| Compound | Space group | Theory | Remark | Enthalpy of mixing ΔH_mix from the C2/m end members Nb3Co8 and Nb3Ni8 [meV per atom] |
|---|---|---|---|---|
| Nb3Co5Ni3 | Cm | r2SCAN | doubtful: it includes the strain energy of another functional's geometry | 43.55 |